MgCo6As4 (P-6m2)
functional: r2SCAN
rigidity modulus: 74.2 GPa
Young's modulus of elasticity: 192 GPa
Poisson's coefficient ν: 0.29
density ρ: 7.97 g/cc
incompressibility K: 154 GPa
universal elastic anisotropy index: 0.06

TiIrSi (Pnma)
functional: r2SCAN
rigidity modulus: 112 GPa
Young's modulus of elasticity: 288 GPa
Poisson's coefficient ν: 0.29
density ρ: 10.3 g/cc
incompressibility K: 224 GPa
universal elastic anisotropy index: 0.09